Simulation summary

In2Se5 in Cc, #9 by HLE16 → calculated band gap 1.63 eV
HfNbSnS6 in R3, #146 by rVV10 → lattice constant a 6.419 Å, lattice constant c 17.30 Å, density 4.701 g/cm³, mean distance to the nearest neighbour 2.492 Å
CdAlBSnO6 in R3, #146 by r2SCAN (remark: doubtful) → hole mass (harmonic mean over directions) 4.125 m_e
AgAu2InBi2 in P-4m2, #115 by PBEsol (remark: without LO-TO splitting) → highest zone-center phonon 128 cm-1